Within PET-OMAD-S+D3(BJ) (machine-learned potential), delafossite CuYO2 in R-3m (+4.5% shear strain between [0001] and [1-100]) is found to have a strain-induced change in total energy of 1.463 meV atom⁻¹ and a shear stress of 0.507 GPa.

TiWO₅ in No. 31 (-2.4% biaxial strain in the (001) plane) was studied in GGA-PBE, where its strain-induced change in total energy equals 13.42 meV atom⁻¹ and its average of the two in-plane principal stresses (tension taken as positive) equals -6.673 GPa.